Calculated properties

Calculations on OV (q = 0) in 3C-SiC with strain components (0%, 0%, −1%) with VASP (PBE, k-mesh) yield a zero-phonon line of 1.060 eV, a Huang-Rhys factor S of 1.24 and a Stark dipole along z of -1.10 D.
With our DFT code (HSE06), we obtain for the substitutional carbon complex occupying B(0,0), B(1,0), B(2,0), N(-1,-1), N(0,0) and N(1,-1) in hexagonal boron nitride strained by (−1, −1)% a zero-phonon line of 1.942 eV, a Huang-Rhys factor S of 2.53, a Stark dipole of 16.9 D and a triplet above the ground state of 1.41 eV.
Calculations on OV⁰ in 3C-SiC at (+2, +2, −1.5)% strain with ΔSCF r2SCAN yield a zero-phonon line of 0.9658 eV.